DFT results

| crystal | space group | method | cost of replacing a hole by a proton [eV] |
|---|---|---|---|
| RbGa3O5 | R-3c, rhombohedral | derived from the study of a defect (r2SCAN, against HSE06's band edges), and from the study of self-trapping (r2SCAN, with the carrier's self-interaction removed) | -1.30 |